Task: estimate the PBEsol result for Al4AsP3O16 [I-4] (remark: doubtful).
Answer: hole mass (harmonic mean over directions) 5.601 m_e

Task: estimate the PBEsol result for Al6AsP2Sb3 [Cm].
Answer: hole mass (harmonic mean over directions) 0.202 m_e

Task: estimate the PBE result for InGaLi2O4 [C222_1].
Answer: hole mass (harmonic mean over directions) 1.389 m_e

Task: estimate the vdW-DF result for InGa3AlPAs4 [Cm].
Answer: hole mass (harmonic mean over directions) 0.321 m_e

Q: What does mBJ give for Sn4Hf3GeN8 [Pm]?
A: The hole mass (harmonic mean over directions) is 0.645 m_e.

Q: What does GLLB-SC give for Ba4TeS3 [Pm-3m]?
A: The hole mass (harmonic mean over directions) is 0.468 m_e.

Q: What does r2SCAN give for AlI3O9 [P6_3] (remark: doubtful)?
A: The hole mass (harmonic mean over directions) is 4.306 m_e.

Q: What does PBE+D3(BJ) give for a two-dimensional structure of BiSbSe2Te [P2/m] (2-layer-thick film)?
A: The hole mass (harmonic mean over directions) is 0.325 m_e.

Q: What does PBEsol give for HfSiC2 [P3m1]?
A: The hole mass (harmonic mean over directions) is 0.793 m_e.

Task: estimate the r2SCAN result for ZnMg3Si4N8 [P1].
Answer: hole mass (harmonic mean over directions) 1.223 m_e

Q: What does PBE+D3(BJ) give for MoWS3Te [Pmn2_1]?
A: The hole mass (harmonic mean over directions) is 0.857 m_e.

Q: What does PBE give for gamma-lithium metaaluminate?
A: The hole mass (harmonic mean over directions) is 2.574 m_e.

Task: estimate the PBEsol result for GeSiO4 [P321] (remark: doubtful).
Answer: hole mass (harmonic mean over directions) 2.122 m_e

Q: What does optB88-vdW give for ZrHf2S6 [C2/m]?
A: The hole mass (harmonic mean over directions) is 0.638 m_e.

Task: estimate the PBEsol result for Cd2MgTeS2 [Cc] (remark: doubtful: it relaxed to a cell whose proportions differ from the given one's by over 8%).
Answer: hole mass (harmonic mean over directions) 0.729 m_e and energy of mixing from MgCd2S3 and MgCd2Te3 in the Imm2 structure 13.09 meV/atom

Q: What does PBEsol give for Be2TeSe [P-4m2]?
A: The hole mass (harmonic mean over directions) is 0.302 m_e, the highest zone-centre vibration of the computed cell is 590.0 cm⁻¹ and the energy of mixing from BeTe and BeSe in the F-43m structure is 37.38 meV/atom.